DFT results

Cd5Se2Te3 (No. 160) by HSE06 → calculated lowest direct band-gap energy E_dir 1.065 eV
CuGa3As2Te2 (No. 115), +1% (110) biaxial strain by HISS → calculated lowest direct band-gap energy E_dir 1.216 eV, strain energy Es 1.558 meV atom⁻¹, ⟨σ∥⟩ (tension positive) 1.009 GPa
Cu2CdSiSSe3 (No. 8), +1.6% strain applied along the [100] axis by HSE06 → calculated lowest direct band-gap energy E_dir 1.634 eV, strain energy Es 1.285 meV atom⁻¹, uniaxial tensile stress (negative in compression) 1.179 GPa
Mg2SnGeN4 (I-4) by PBEsol → calculated lowest direct band-gap energy E_dir 1.710 eV